ZnPt6Mn (P4/mmm, #123) by rMGGAC → electronic DOS in a window of about ±0.2 eV centered on the Fermi energy 0.715 states/eV per atom, spin polarisation near the Fermi level 7.86 %, largest atomic spin magnetic moment 4.085 μB
As2O2Se (I4/mmm, #139) by PBEsol+D3(BJ) → electronic DOS in a window of about ±0.2 eV centered on the Fermi energy 0.066 states/eV per atom
Cu2Ni5Ru (P-6m2, #187) by AM05 → electronic DOS in a window of about ±0.2 eV centered on the Fermi energy 1.684 states/eV per atom, spin polarisation near the Fermi level -63.57 %, largest atomic spin magnetic moment 0.642 μB
Sc4GaC2Pb (P-6m2) by WC → electronic DOS in a window of about ±0.2 eV centered on the Fermi energy 0.341 states/eV per atom
Pd2YSb (P63/mmc, #194) by r2SCAN → electronic DOS in a window of about ±0.2 eV centered on the Fermi energy 0.573 states/eV per atom
Ti2Ni3Si4 (P-3m1) by M06-SX → electronic DOS in a window of about ±0.2 eV centered on the Fermi energy 0.256 states/eV per atom
AlSc3O (Pm-3m, #221) by AM05 → electronic DOS in a window of about ±0.2 eV centered on the Fermi energy 0.637 states/eV per atom
ordered BaMg0.75Zn0.25 (P4/mmm, #123), biaxially strained by +2.4% in the (001) plane by r2SCAN → electronic DOS in a window of about ±0.2 eV centered on the Fermi energy 0.804 states/eV per atom, strain energy E_s 2.981 meV atom⁻¹, half-trace of the in-plane stress tensor (compression negative) 0.509 GPa
Ta4VW (C2/m), +1.5% shear strain between [010] and [001] by r2SCAN → electronic DOS in a window of about ±0.2 eV centered on the Fermi energy 1.187 states/eV per atom, strain energy E_s 0.990 meV atom⁻¹, shear stress 1.051 GPa
Ti5Mo4Ni (P4/mmm) by PBEsol → electronic DOS in a window of about ±0.2 eV centered on the Fermi energy 1.250 states/eV per atom
Pd6MnV (P4/mmm, #123) by PBEsol → electronic DOS in a window of about ±0.2 eV centered on the Fermi energy 0.622 states/eV per atom, spin polarisation near the Fermi level 29.26 %, shear modulus (VRH average) 86.93 GPa, Young's modulus E in the Hill approximation 227.9 GPa, elastic stiffness c11 331.3 GPa, elastic stiffness c12 96.45 GPa
Mn6SiGeC2 (I-42m, #121), biaxially strained by +1% in the (001) plane by r2SCAN+rVV10 → electronic DOS in a window of about ±0.2 eV centered on the Fermi energy 0.431 states/eV per atom, spin polarisation near the Fermi level -14.79 %, largest atomic spin magnetic moment 3.120 μB, strain energy E_s 3.088 meV atom⁻¹, half-trace of the in-plane stress tensor (compression negative) 4.177 GPa